r2SCAN+rVV10//rev-vdW-DF2 run on dissociation of adsorbed CH3N(CH)CH2 into adsorbed CH3N(C)CH2 and H on Mo(110) (remark: not checked against measurements) finished: reaction energy E_rxn, non-interacting separate adsorbates = -0.41 eV
RPBE//rev-vdW-DF2 run on the reaction cyclo[CH2CHCHCHCHCH]* → C6H6* + H* on Al-terminated Al3Ti(110) (remark: not checked against measurements) finished: reaction energy E_rxn, non-interacting separate adsorbates = -0.46 eV
RPBE//rev-vdW-DF2 run on the reaction SiHBr* → SiH* + Br* on Si-terminated TiSi(210) (axes b < c < a) (remark: not checked against measurements) finished: reaction energy E_rxn, non-interacting separate adsorbates = -0.03 eV
optB88-vdW//r2SCAN+rVV10 run on amorphous SiO2 with 4.1 OH per nm², reaction MoF6 → MoF5* + F* at a full inhibitor layer of acetic acid (bound by AcOH + OH* → C2H3O2* + H2O; 3.4 per nm²), 1.45 nm² cell (remark: not checked against measurements; one patch of a glass that a learned potential made; the slab has a lower form) finished: final-state energy with products adsorbed, relative to reactants at infinite separation = -0.17 eV
RPBE//rev-vdW-DF2 run on elementary step H2O2* → 2OH* on the Rh(111) surface (remark: not checked against measurements) finished: reaction energy E_rxn, non-interacting separate adsorbates = -2.35 eV
optB88-vdW//r2SCAN+rVV10 run on clean ruthenium (0001) surface, reaction RuO4 → RuO3* + O* at a full inhibitor layer of butyl(dimethylamino)dimethylsilane (bound by SiMe2(nBu)(NMe2) → SiC8H20N* + ½ H2; 1.9 per nm²), simulation cell cross-section 1.57 nm² (remark: not checked against measurements; the inhibitors move aside, over an unknown barrier) finished: final-state energy with products adsorbed, relative to reactants at infinite separation = -4.51 eV
RPBE//rev-vdW-DF2 run on the reaction SiF4* → SiF3* + F* on Si-terminated tetragonal MoSi2(112) precovered with 7.3 Si per nm², 1.24 nm² cell (remark: not checked against measurements; the surface itself rearranges; the layer rearranges into a lower form than its reference; the search may have missed a lower arrangement of the layer) finished: reaction energy E_rxn, non-interacting separate adsorbates = -0.50 eV
RPBE//rev-vdW-DF2 run on the reaction C2H2* → CHC* + H* on Ir(211) (remark: not checked against measurements) finished: reaction energy E_rxn, non-interacting separate adsorbates = -0.38 eV
r2SCAN+rVV10 run on clean copper (111) surface, reaction Hf(NMe2)4 → C8H23HfN4* + H* (by C-H scission; Hf(NMe2)4 = tetrakis(dimethylamido)hafnium) at a full inhibitor layer of (dimethylamino)dimethyl(octyl)silane (bound by SiMe2(nOct)(NMe2) → SiC12H28N* + ½ H2; 1.3 per nm²), simulation cell cross-section 1.48 nm² (remark: not checked against measurements; the inhibitors move aside, over an unknown barrier) finished: final-state energy with products adsorbed, relative to reactants at infinite separation = 0.55 eV
HSE06-D3(BJ)//r2SCAN+rVV10 run on β-Si3N4(0001) with 6.0 OH and 6.0 NH per nm², reaction O-H* + HfCl4 → O-HfCl3* + HCl at a full inhibitor layer of (dimethylamino)trimethylsilane (bound by SiMe3(NMe2) + H* → SiC3H9* + C2H7N; 2.0 per nm²), 1.50 nm² cell (remark: not checked against measurements; the slab has a lower form) finished: ΔE, separated reactants → separated products = 0.41 eV
r2SCAN+rVV10 run on otherwise H-saturated Si(110), reaction BH3(g) → BH2* + H* (dissociative adsorption) at two bonded surface atoms (bare Si and bare Si), periodic surface cell, 1.25 nm² (remark: not checked against measurements) finished: ΔE_rxn from the separated reactants to the product = -2.23 eV
HSE06-D3(BJ)//r2SCAN+rVV10 run on non-crystalline HfO2 with 6.7 surface OH groups per square nanometer, reaction O-H* + HfCl4 → O-HfCl3* + HCl at a full inhibitor layer of trimethoxy(phenyl)silane (bound by SiPh(OMe)3 + H* → SiC8H11O2* + CH4O; 2.5 per nm²), simulation cell cross-section 1.19 nm² (remark: not checked against measurements; one patch of a glass that a learned potential made; other bonds change too) finished: final-state energy with products adsorbed, relative to reactants at infinite separation = 0.08 eV, ΔE, separated reactants → separated products = 0.18 eV
rev-vdW-DF2 run on the reaction Ni(PF3)* → Ni* + PF3* on Al/Ni-terminated NiAl(110) (remark: this method puts whole depositions too far uphill) finished: reaction energy E_rxn, non-interacting separate adsorbates = 0.37 eV
optB88-vdW//r2SCAN+rVV10 run on non-crystalline Al2O3 with 7.2 surface OH groups per square nanometer, reaction Mo(cht)(CO)3 → Mo(cht)(CO)2* + CO (Mo(cht)(CO)3 = tricarbonyl(cycloheptatriene)molybdenum) at a full inhibitor layer of acetylacetone (enol) (bound by Hacac + OH* → C5H7O2* + H2O; 3.6 per nm²), less one molecule per cell,, simulation cell cross-section 1.11 nm² (remark: not checked against measurements; one patch of a glass that a learned potential made; the slab has a lower form) finished: final-state energy with products adsorbed, relative to reactants at infinite separation = 1.77 eV, ΔE, separated reactants → separated products = 1.56 eV